First-principles data

At the harmonic transition-state theory on RPBE//rev-vdW-DF2 level, SiHSi(ads) → SiH(ads) + Si(ads) on the Rh(100) surface (remark: an adsorbate has partly split) shows a log10(kf/s⁻¹) at 200 °C of 1.6, a log10(kf/s⁻¹) at 300 °C of 3.6 and a log10(kf/s⁻¹) at 400 °C of 5.0.
According to PBEsol on r2SCAN geometries, Pt diffusion by exchange with a vacancy in CZr (space group Fm-3m) (substitutional on the Zr site, paired with V_Zr) (remark: not checked against measurements) has an impurity–vacancy binding energy (positive if attractive) of 3.20 eV.
According to PBE0-D3(BJ)/SMD//B3LYP-D4, the aqueous cleavage of the Si-Ge bond of SiH(GeH3)(OH)-GeH3 (a cluster model of SiGe) by water (helped by NH3) (3 further explicit waters, etchant at 1 mol/L, associative path) (remark: this method missed its lab check) has a free energy of the pre-reaction complex with respect to the isolated reactants at 25 °C of 7.5 kJ/mol, a Gibbs free energy difference ΔG at 25 °C of transition state 1 (Si-O formation accompanied by H transfer) with respect to the sum of the isolated reactants of 45.3 kJ/mol, a relative free energy ΔG of the adduct IM1 at 25 °C (separated reactants taken as zero) of 38.5 kJ/mol, a Gibbs free energy change at 25 °C from the separated reactants to the second intermediate, with the bond broken and a new group bonded to the central atom of 12.5 kJ/mol, a G(TS3, H transfer) − G(isolated reactants) at 25 °C of 23.6 kJ/mol and a ΔG of the product complex vs. separated reactants (25 °C) of -53.9 kJ/mol.
According to r2SCAN+rVV10, an m-Hf0.5Zr0.5O2 (-111) slab in vacuum (P21/c, 6 cation layers) (Hf/Zr alternate-plane ordering, clean, 1 Zn-for-Hf substitution and 1 V_O per 44 Å² surface unit cell, dopants in the surface cation plane) (remark: not checked against measurements) has an average effective coordination number (ECN) of zinc atoms of 3.5, a mean zinc bond length ⟨d⟩ of 1.987 Å, an average q_Bader(Zn) of 1.33 e, a smallest separation between zinc and a vacant oxygen site of 2.40 Å and an average change in bond vectors far from the dopants of 0.01 Å.
At the LDA level, cation–anion codoped Pca2₁ HfO2 (Al on 6.25% of cation sites, H on 3.12% of anion sites) (unstressed, disorder represented by a single Hf30Al2O62H2 quasirandom cell) (remark: not checked against measurements) shows an a-axis lattice constant of 5.179 Å, a lattice constant b of 4.950 Å and a unit-cell parameter c of 4.960 Å.
According to harmonic transition-state theory on RPBE//rev-vdW-DF2, dmap elimination, SiI3OCH(CH2N(CH3)2)(CH3)* → dmap* + SiI3*, on Ni/Si-terminated NiSi(010) (b < a < c axis convention) (dmap: 1-dimethylamino-2-propoxide) (remark: the surface itself rearranges; the path may rise further; it probably has a faster way to split; may include a sideways shift of the top layer, which this method favours; only an estimate, as no saddle converged) has a log10(kf/s⁻¹) at 200 °C of 3.6, a log10(kf/s⁻¹) at 300 °C of 5.2 and a log10(kf/s⁻¹) at 400 °C of 6.3.
At the HSE06 level, Ir on Bi's site in BiSbTe3 (space group P2/m) (an ordered alloy) shows a d_min(Ir–Te), q = 0 of 2.67 Å and a magnitude of the Ir displacement from its lattice site for defect charge 0 of 0.31 Å.
According to r2SCAN+rVV10, polar orthorhombic (Pca21) ZrO2 with La on 6.25% of the cation sites and Nb on 6.25% of the cation sites (uniform cation-plane-crossing switching path through Pbcm (oxygen crosses), (001) film, ε_biax = +2%, one quasirandom Zr28La2Nb2O64 cell) has a VTS per cation of 34.37 Å3 and a computed band gap Eg (at the transition state) of 3.34 eV.
At the r²SCAN level, Mg on Ga's site with added H near the interface of Al2O3 on GaN(0001) (d = 3.5 Å into GaN, interface 1: Ga-polar GaN(0001)/Al2O3) (remark: one site in one model; its depth differs with its charge; this method missed its lab check) shows an equilibrium O-H bond length, charge state 0 of 0.979 Å, a harmonic O-H bond-stretching frequency, q = 0 of 3400 cm-1, an anharmonic O–H stretch-mode frequency at charge state 0 of 3132 cm-1, an O-D stretch frequency in the harmonic approximation, charge state 0 of 2475 cm-1 and an anharmonic O-deuterium stretching vibrational frequency in the 0 charge state of 2333 cm-1.
According to r2SCAN-D4/SMD//B3LYP-D4, the aqueous cleavage of the Si-H bond of Si(OH)-H on an edge of a ten-atom cage cut from silicon and capped with H, as on a (100) face (a cluster model of silicon) by OH⁻ with N(CH3)4⁺ (associative mechanism, not the lowest pathway located, 3 additional explicit waters, preformed etchant complex at 1 mol/L) (remark: this method missed its lab check) has a Gibbs free energy barrier at 25 °C (largest rise from the reactants or any preceding minimum) of 58.4 kJ/mol.
According to BEEF-vdW on rev-vdW-DF2 geometries, an ordered monolayer of the carboxylic acid C12H24O2 (R-COOH → RCOO* + ½ H2, R = undecyl) on clean Au(111) (remark: not checked against measurements; without the herringbone reconstruction; a small difference, which magnifies errors) has a grafting energy per additional molecule between grafting densities of 3.92 and 4.58 nm⁻² (negative = favourable) of -1.7 eV and a grafting energy per additional molecule between grafting densities of 4.58 and 5.49 nm⁻² (negative = favourable) of 1.6 eV.
At the r2SCAN-D4//ωB97X-D3(BJ) level, gaseous CoCp(C2Me2) (name: (2-butyne)(cyclopentadienyl)cobalt) (remark: not checked against measurements) shows a negative-ion vertical detachment energy of 0.90 eV.